Calculated properties

According to HSE06//r2SCAN+rVV10, the reaction 1/2 F2(g) → F(surface) on monolayer F-terminated Si(111) (one F per top Si atom) after uptake of a further 10.4 F atoms per nm² (surface unit cell of 1.15 nm²) (remark: r2SCAN+rVV10 missed its lab check on metals; a rebuilt layer, which a real surface needn't reach) has a cumulative average reaction energy up to this coverage, starting from zero of -3.92 eV and a mean reaction energy between 6.9 nm⁻² and this coverage of -4.21 eV.
According to r2SCAN+rVV10, the reaction O(g) → O(surface) on O-covered InP(110) at a coverage of 4.1 O atoms/nm², starting from the clean surface (surface unit cell of 1.47 nm²) (remark: this method missed its lab check on metals; a rebuilt layer, which a real surface needn't reach) has a cumulative average reaction energy up to this coverage, starting from zero of -5.91 eV.
At the RPBE//r2SCAN+rVV10 level, the reaction 1/2 I2(g) → I(surface) on initially bare Ge(100), with buckled dimers (p(2×2)), after adsorbing 3.1 I per nm² (1.28 nm² cell) (remark: r2SCAN+rVV10 missed its lab check on metals) shows a cumulative average reaction energy up to this coverage, starting from zero of -1.16 eV and a mean reaction energy between 1.6 nm⁻² and this coverage of -1.13 eV.
According to rev-vdW-DF2//r2SCAN+rVV10, the reaction HCl(g) → HCl(surface, split or whole) on α-quartz SiO2(10-10) with 7.6 vicinal silanols per nm², after adsorbing 6.1 HCl per nm² (surface unit cell of 1.31 nm²) (remark: not checked against measurements) has a cumulative average reaction energy up to this coverage, starting from zero of -0.38 eV and a mean reaction energy between 4.6 nm⁻² and this coverage of -0.31 eV.
At the r2SCAN+rVV10 level, the reaction 1/2 N2(g) → N(surface) on initially bare Si-Co-Si-trilayer-terminated CoSi2(111) after adsorption of 0.9 N per nm² (surface unit cell of 1.10 nm²) (remark: not checked against measurements; a rebuilt layer, which a real surface needn't reach; r2SCAN+rVV10's magnetism here may be an artefact) shows a cumulative average reaction energy up to this coverage, starting from zero of 0.01 eV.
At the rev-vdW-DF2//r2SCAN+rVV10 level, the reaction O(surface) + F2(g) → 2 F(surface) + 1/2 O2(g) on bare ZrO2(001) (monoclinic, rearranged, 8.4 O replaced per nm², 2 F added per O removed) (surface unit cell of 1.07 nm²) (remark: not checked against measurements; a rebuilt layer, which a real surface needn't reach) shows a cumulative average reaction energy up to this coverage, starting from zero of -4.85 eV.
At the RPBE//r2SCAN+rVV10 level, the reaction O(surface) + Br2(g) → 2 Br(surface) + 1/2 O2(g) on originally bare (1-102) face of alpha-Al2O3 with 0.8 oxygen atoms removed per square nanometer and 2 Br put in place of each (surface unit cell of 1.22 nm²) (remark: not checked against measurements) shows a cumulative average reaction energy up to this coverage, starting from zero of 0.76 eV.
According to RPBE//r2SCAN+rVV10, the reaction O(surface) + Br2(g) → 2 Br(surface) + 1/2 O2(g) on tetragonal SrTiO3(001) with a TiO2 top layer, originally bare, after O-to-Br substitution of 0.8 O per nm² at 2 Br per replaced O (surface unit cell of 1.21 nm²) (remark: not checked against measurements) has a cumulative average reaction energy up to this coverage, starting from zero of -0.18 eV.
According to rev-vdW-DF2//r2SCAN+rVV10, the reaction 1/2 S2(g) → S(surface) on initially bare Nb(110), after adsorbing 6.5 S per nm² (0.92 nm² cell) (remark: r2SCAN+rVV10 missed its lab check) has a cumulative average reaction energy up to this coverage, starting from zero of -3.86 eV and a mean reaction energy between 4.3 nm⁻² and this coverage of -3.29 eV.
At the rev-vdW-DF2//r2SCAN+rVV10 level, the reaction OH(surface) + 1/2 Br2(g) → Br(surface) + 1/2 O2(g) + 1/2 H2(g) on AlN(10-10) with OH singly capping each uppermost Al and H singly capping each uppermost N, 4.3 OH per nm² of which are substituted by Br (surface unit cell of 0.93 nm²) (remark: not checked against measurements; the starting surface has a lower form) shows a cumulative average reaction energy up to this coverage, starting from zero of 2.00 eV.
According to RPBE//r2SCAN+rVV10, the reaction N(surface) + 3/2 Br2(g) → 3 Br(surface) + 1/2 N2(g) on rearranged form of bare β-Si3N4(0001), after replacing 4.0 N per nm² by 3 Br each (1.50 nm² cell) (remark: not checked against measurements; a rebuilt layer, which a real surface needn't reach; its edge-sharing tetrahedra may be unusually reactive) has a cumulative average reaction energy up to this coverage, starting from zero of -2.47 eV.